| Compound | Case | Theory | Rise of the H (at 1.78 fs) [Å] | Rise of the H (at 4.49 fs) [Å] | Rise of the H (at 9.72 fs) [Å] | Rise of the H (at 16.61 fs) [Å] |
|---|---|---|---|---|---|---|
| Si0.5Ge0.5(100)-(2×1), with one H on each dimer atom, then modified (added O: 19.6 per nm²) | recoil ejection of H from the surface, kick along the outward normal to the H atom, which has 1 H-O bond to the surface and lies 0.63 Å below the highest atom, 1.22 nm² cell at 0 K, one trajectory after a recoil of 5.672 eV | r2SCAN molecular dynamics | 0.53 | 1.03 | 1.55 | 2.04 |